First-principles data

Task: estimate the r²SCAN ΔSCF on r²SCAN+rVV10 geometries result for a surface Co atom (bonded to 7 Si, and to Cl of the adsorbate; 0.5 Å below the adsorbate-free surface's top heavy atom) beside reacted WCl5 (split into Cl2W (on Co and Si), 2 × Cl (on Si) and Cl (on Co and Si)) on bare CoSi2(111), ending in a Si-Co-Si trilayer (coverage 0.91 per nm²) (remark: its lab check passed, but had no case like this; its calibration, in a metal, may not carry over; other products may be lower).
Answer: core-level Co 2p3/2 binding energy (from the Fermi level, calibrated to one measured line) 778.34 eV

Q: What does r²SCAN+rVV10 give for the reaction O-H* + O-SiPh(OMe)2* → (O)2SiPh(OMe)* + MeOH (later ligand exchange; following O-H* + SiPh(OMe)3 → O-SiPh(OMe)2* + MeOH; the grafted Si is bonded to one O of the surface) on amorphous SiO2 with a surface OH concentration of 4.1 per nm² (surface cell area 1.45 nm²) (remark: not checked against measurements; may be largely strain; one patch of a glass that a learned potential made)?
A: The reaction energy (to the separated products) is 1.44 eV, the reaction energy (to the adsorbed products, before desorption) is 0.98 eV and the desorption energy of the gaseous product is 0.45 eV.

Q: What does r²SCAN+rVV10 give for the reaction [C11H19O2]* + Hf(NMe2)4 → NMe2* + [C11H19O2]Hf(NMe2)3* (Hf(NMe2)4 = tetrakis(dimethylamido)hafnium) at a full inhibitor layer of 2,2,6,6-tetramethyl-3,5-heptanedione (enol) (bound by Hthd → C11H19O2* + ½ H2; 1.3 per nm²) on bare copper(111) (1.48 nm² surface unit cell) (remark: not checked against measurements; a product has no bond to the surface, and might desorb)?
A: The reaction energy (from the separated reactants to the adsorbed products) is -2.02 eV.

Q: What does ωB97M-V//ωB97X-D3(BJ) give for the gas-phase reaction MoO2Br2 + cyclo[NHSiH2NHSiH2] → MoO2(NHSiH2NHSiH2Br)Br (second reactant: a molecular model of a silazane ring of two Si; surface modeled: silicon nitride) (remark: not checked against measurements; a structure keeps a stray imaginary mode)?
A: The activation enthalpy at 298 K (from separated reactants, singlet path) is -5.0 kJ/mol.

Q: What does transition-state theory on CCSD(T)//PBE0-D3(BJ) give for the gas-phase reaction Li(OiPr) → Li(OH) + propene (remark: not checked against measurements)?
A: The log10 of the high-pressure rate constant in s⁻¹ (200 °C) is -13.8, the log10 of the high-pressure rate constant in s⁻¹ (300 °C) is -9.1 and the log10 of the high-pressure rate constant in s⁻¹ (400 °C) is -5.7.

Task: estimate the r²SCAN-D4//ωB97X-D3(BJ) result for the gas-phase dissociation AlF3(SMe2) → AlF2(SMe2) + F (remark: not checked against measurements).
Answer: bond dissociation energy at 0 K 6.88 eV

Q: What does r2SCAN meta-GGA give for hydrogen interstitial in melt-quenched amorphous InGaZnO4 (270 K/ps) (hydrogen forming a hydroxyl on oxygen bound to Ga, Zn and In at 1.92, 2.01 and 2.50 Å, closest other O 1.97 Å from H, charge state -1) (remark: a learned potential made the glass; this method's wavenumbers just missed their lab check)?
A: The harmonic O-H stretch wavenumber is 3612 cm-1, the O-H bond length is 0.971 Å and the Bader charge of H is 0.59 e.

Task: estimate the r²SCAN+rVV10 result for a regular Al-O bond near the interface of amorphous Al2O3 on amorphous In3GaZn2O8 (2.8 Å into the amorphous Al2O3 from interface 2, total charge 0, reaction: Al-O + H2 → Al-H + H-O) (remark: one path at one site in one model; the products have a lower arrangement; not checked against measurements).
Answer: reverse barrier 0.06 eV and reaction energy (final less initial state) 0.56 eV

Q: What does rev-vdW-DF2 give for CH3C* → CH2C* + H* on the Si-terminated Mo3Si(110) surface (remark: not checked against measurements)?
A: The reaction energy (each species adsorbed separately) is 0.27 eV.

Task: estimate the ωB97M-V/SMD//B3LYP-D4 result for the first intermediate in the aqueous cleavage of the Si-Ge bond of Si(GeH3)F2-GeH3 (a cluster model of SiGe) by OH⁻ (3 further explicit waters, etchant at 1 mol/L, associative path; at this point: adduct).
Answer: Si-Ge Wiberg bond order (bond to the leaving group) 0.89, intrinsic atomic orbital charge on the central Si 1.26 e, intrinsic atomic orbital charge on the leaving Ge 0.12 e and Si-O Wiberg bond order (new bond) 0.68

Task: estimate the r²SCAN-D4/SMD//B3LYP-D4 result for the wet-etch step in which aqueous HF2⁻ breaks the Si-O bond of the SiO2 cluster model Si(OH)F2-OSiH3 (6 additional explicit water molecules, 1 M etchant, associative mechanism) (remark: this method missed its lab check).
Answer: Gibbs energy of the reactant complex relative to the separated reactants (25 °C) 7.7 kJ/mol, Gibbs energy of the first transition state relative to the separated reactants (Si-F forms, 25 °C) 24.0 kJ/mol, Gibbs energy of the first intermediate relative to the separated reactants (adduct, 25 °C) -0.1 kJ/mol, Gibbs energy of the second transition state relative to the separated reactants (Si-F forms and H transfer, 25 °C) 24.4 kJ/mol, Gibbs energy of the second intermediate relative to the separated reactants (adduct, 25 °C) -6.6 kJ/mol and Gibbs energy of the third intermediate relative to the separated reactants (adduct, 25 °C) -3.0 kJ/mol

Task: estimate the B3LYP-D4/C-PCM result for the second transition state in the aqueous cleavage of the Si-N bond of Si(CH3)(OH)2-NHSiH3 (a cluster model of SiCN) by water (helped by H3PO4) (3 further explicit waters, etchant at 1 mol/L, associative path; at this point: Si-N breaks and H transfer).
Answer: Si-N distance (bond to the leaving group) 2.373 Å and magnitude of the imaginary frequency 124 cm-1